First-principles data

elementary step MoO2Br2* → MoOBr2* + O* on B-covered Mo(110) with 23.2 preadsorbed B atoms per nm², 1.12 nm² surface supercell / RPBE//rev-vdW-DF2 / transition-state energy referenced to the vapour-phase reactant -0.29 eV / ΔETS relative to the clean surface (gas-phase reference for both) 2.69 eV
bond-breaking step RuO2* → RuO* + O* on oxygen-precovered ruthenium (0001), 3.9 O nm⁻², 1.02 nm² surface supercell / RPBE//rev-vdW-DF2 (remark: the layer rearranges into a higher form than its reference, and a lower one may exist; any barrier to entering the layer is left out) / transition-state energy referenced to the vapour-phase reactant -2.37 eV
splitting of N2H4* into 2 NH2* on the rhodium (111) facet bearing an acetylacetonate (acac) adlayer of 1.9 ligands per nm², 1.57 nm² cell, acac: acetylacetonate / rev-vdW-DF2 (remark: this method missed its lab check on clean surfaces' barriers; any barrier to entering the layer is left out) / transition-state energy referenced to the vapour-phase reactant -1.33 eV